When an H atom (neighbours Ga at 1.57 Å (which has 3 O); nearest O at 2.66 and 2.68 Å) at an O vacancy holding one H (charge -1; as H on metal; the missing O was bonded to 2 In, 1 Ga and 1 Zn; nearest metals In at 1.9 Å, Ga at 1.9 Å, Zn at 2.0 Å, In at 2.7 Å and Ga at 3.6 Å) in amorphous InGaZnO4 (cooled at 270 K/ps) is calculated with LAK on r²SCAN geometries (remark: such values missed their lab check, which had only other elements; a learned potential made the glass; it may ionize in a larger cell; metals trap two of the electrons, and in HSE06 such forms are almost never as stable as charge +1), the quadrupole coupling C_Q of ²H is 0.075 MHz and the field-gradient asymmetry η is 0.06.